Computed values

Crystal	Symmetry	Theory	Debye temperature θD [K]	measured
CrB-type NbB	-	HSEsol	803	Debye temperature 566 K (calorimetric, traces of Nb3B2, low-temperature specific heat)
HfRh3	Pm-3m	HSEsol	444	Debye temperature 400 K (calorimetric, annealed 3 h at 1700 C)